Simulation summary

Compound  Space group  System  Functional  Remark  Result
bare (001) surface of monoclinic HfO$_2$  -  surface Hf atom (bonded to 6 O; 0.8 Å below the adsorbate-free surface's top heavy atom) beside intact adsorbed AlMe2(OiPr), adsorbed at an areal density of 0.95/nm²  r²SCAN+rVV10  the surface is metastable, as it has a lower form; at best metastable, as a reacted form is lower; a bond of the surface opens  distance from Hf to its nearest bonded O neighbour 2.04 Å; largest bond length d(Hf–O) 2.21 Å
m-O$_2$Zr  -  Ta$_\text{Zr}$-Cl$_\text{O}$, defect charge -2, O site with CN = 3, host d(O–Zr) = 2.05–2.16 Å  DFT (r2SCAN)  such values missed their lab check  defect-induced change in the 1s binding energy of one oxygen atom 4.7 Å from the center of the defect (initial-state model, relative to the perfect crystal) -0.49 eV
amorphous SiO_x network with stoichiometry x = 1.5 (represented by Si$_{44}$O$_{66}$)  -  one N2 molecule, at one cell's bottleneck, in a ring of 7 Si and 7 O atoms, centred 2.27 Å from the nearest atom of the undisturbed glass, closest contact N to O 2.54 Å  r²SCAN+rVV10  not checked against measurements; the glass is a bond-switching model; the top is approximate, as no saddle converged  activation energy for permeation, from the gas phase to the top of the easiest path through the glass 0.94 eV; ΔZPE (permeation barrier) 0.05 eV
a-Hf$_{0.5}$Zr$_{0.5}$O$_2$/a-SiO$_2$ stack  -  Si atom (bonded to 3 O at 1.53 to 1.55 Å; 2.0 Å from the defect's centre; 3.5 Å into the amorphous SiO2 from the interface) at an O vacancy (charge +2; 3.1 Å into the amorphous SiO2 from the interface) in a stack  PBEsol ΔSCF on HSE06 geometries  atoms' shifts narrowly missed their lab check; one small model of the interface; includes a wider rearrangement of the stack; a final state kept from drawing electrons into an empty level; the frozen core made Si's shifts 12% too large in test molecules  Si 2p CLS vs. the same atom with the defect absent 1.82 eV; initial-state component of the Si 2p CLS vs. the same atom in the defect-free cell 1.91 eV; final-state term of ΔE$_B$(Si 2p) relative to the same atom in the defect-free model -0.09 eV
cleavage of hydrogen from surface-bound Ti(CH$_3$)Cl$_3$, with Ti(CH$_2$)Cl$_3$ and H both staying adsorbed, on Al$_3$Ti(110) terminated by aluminum  -  -  harmonic transition-state theory on rev-vdW-DF2  this method missed its lab check on barriers  200 °C forward rate constant, log10(k/s⁻¹) 0.7; 300 °C forward rate constant, log10(k/s⁻¹) 2.8; 400 °C forward rate constant, log10(k/s⁻¹) 4.4; log10 of the reverse rate constant in s⁻¹ at 300 °C, per site at unit coverages 5.8; log10 of the probability of reaction per surface impingement from the gas at 300 °C 0.0
surface dissociation step SiFI3* + * → SiFI2* + I* on Co/Si-terminated CoSi2(110)  -  -  harmonic transition-state theory on optB88-vdW//rev-vdW-DF2  the same calculation in rev-vdW-DF2 missed its lab check on barriers  200 °C forward rate constant, log10(k/s⁻¹) 11.8; 300 °C forward rate constant, log10(k/s⁻¹) 12.0; 400 °C forward rate constant, log10(k/s⁻¹) 12.2; log10 of the reverse rate constant in s⁻¹ at 300 °C, per site at unit coverages -0.4; log10 of the probability of reaction per surface impingement from the gas at 300 °C 0.0
diamond (C)  -  Sn$_\text{C}$-Be$_\text{C}$, charge 0, atom: Be with 6 C at 1.66 to 1.89 Å and 1 Sn at 2.06 Å, part of the defect  r²SCAN ΔSCF  such values missed their lab check, which had only other elements; one k-point can split like atoms by about 0.3 eV; functionals differ on Be's initial-state shifts  initial-state term of ΔE$_B$(Be 1s) (reference: Be on the C site, defect charge -2) 7.12 eV; final-state relaxation contribution to the Be 1s BE shift (reference: Be on the C sublattice at charge -2) 0.01 eV
rutile O$_2$Sn  -  In$_\text{Sn}$-Al$_\text{Sn}$, charge -1, spin 1/2, about Cs symmetry, nucleus: Sn with 6 O at 2.06 to 2.10 Å, 3.56 Å from the atom with the most spin  DD-PBE0 on HSE06 geometries  the isotropic part lacks core polarization  isotropic component of the tin-119 hyperfine tensor 22.4 MHz; anisotropic ¹¹⁹Sn hyperfine coupling constant b (A∥ = a + 2b) -0.45 MHz
O vacancy near the interface of HfO$_2$/SiO$_2$ on Si(110)  -  0.5 Å into the amorphous SiO2 from interface 1, the upper (110) face of Si against SiO2, total charge 0, reaction: Si-Si + H2O → Si-OH + H-Si  r²SCAN+rVV10  one path at one site in one model; not checked against measurements  reaction energy -0.65 eV
Al$_2$Cu  I4/mcm  randomly placed S atoms on Al sites, c = 11.9/100 per lattice site, or 18% relative to Al sites only  DFT-PBEsol  the lattice partly rebuilt itself on relaxing  r.m.s. atomic displacement √⟨u²⟩ relative to the lattice sites 0.44 Å; ε$_{max}$, largest principal strain against the volume-matched perfect crystal, in any cell, ±2 pp 1.9 %
GaN  -  P$_\text{N}$-Mg$_\text{Ga}$, charge 0, spin 1/2, about C3v symmetry, nucleus: Ga with 4 N at 1.94 to 1.95 Å, 4.6 Å from the atom with the most spin, mean of 6 alike  DD-PBE0 on HSE06 geometries  -  e²qQ/h for ⁶⁹Ga 2.67 MHz; atomic spin population (Voronoi partitioning) 0.001 electrons
Ni$_3$Si  Pm$\bar{3}$m  vacancy-mediated migration of Ca, substituting for Ni, as a complex with a vacant Ni site  DFT (r2SCAN)  in the lowest pair an atom of Si has filled the Ni vacancy and left its own site empty  QTAIM charge of Ca in the ground-state configuration 1.18 e; magnetic moment of Ca in the lowest-energy state 0 μ_B; relaxation volume Ω$_{rel}$ of the lowest-energy state 8.8 Å³; closest Ca-Ni contact in the lowest-energy structure 2.44 Å; closest Ca-Si contact in the lowest-energy structure 2.96 Å
N dangling-bond site backed by two Si with F added, close to the Si$_3$N$_4$/polar-Al$_{0.25}$Ga$_{0.75}$N interfaces  -  1.8 Å into amorphous Si$_3$N$_4$ from interface 2 (N face, (000$\bar{1}$), of Al$_{0.25}$Ga$_{0.75}$N)  TASK  one site in one model; shallow levels aren't counted; a lower structure may be missing; the passivant doesn't stay bonded at the defect; the defect moves or rebonds away from this site; a nearby site is lower; a lower state of another sort isn't counted; the carrier is trapped on other atoms nearby  equilibrium trap charge state with the Fermi level at E$_v$ of Al$_{0.25}$Ga$_{0.75}$N 1 e; q (E$_F$ at Al$_{0.25}$Ga$_{0.75}$N CBM) -2 e
α-cristobalite SiO$_2$(101) slab with 4.9 single Si–OH groups per square nanometer of surface  -  reaction Zn-O-H* + SiH(NMe2)3 → Zn-O-SiH(NMe2)2* + HNMe2 (next cycle's ligand exchange; following O-H* + ZnMe2 → O-ZnMe* + CH4 and then O-ZnMe* + H2O → O-Zn(OH)* + CH4; the grafted Zn is bonded to one O and one OH of the surface), cell area 1.63 nm²  r²SCAN+rVV10  includes a rearrangement of the surface; other bonds change too; the reference surface relaxed to a lower form  ΔE$_{ZPE}$ for reactant adsorption before reaction -0.04 eV
WC  P-6m2  WC-type structure, in uniaxial strain normal to (11-20), lateral lattice held  DFT (r2SCAN)  -  strain energy at 1.2% tensile strain 3.3 meV per atom; strain energy at 3% tensile strain 20.1 meV per atom; strain energy at 6% tensile strain 75.1 meV per atom; strain energy at 9% tensile strain 157.9 meV per atom; strain energy at 12% tensile strain 263.0 meV per atom; strain energy at 15% tensile strain 385.2 meV per atom
Mn at the Mo(110)/TiN(001) coincidence interface  -  1 solute per 0.84 nm², 12:10 surface unit cell match, twist angle 26.2°, TiN strain -1.9% and -4.1%  DFT (r2SCAN)  not checked against measurements; an idealized interface, with no sites tried inside the TiN  segregation energy at the most stable site, relative to a substitutional site in bulk Mo (negative = favorable segregation) -0.40 eV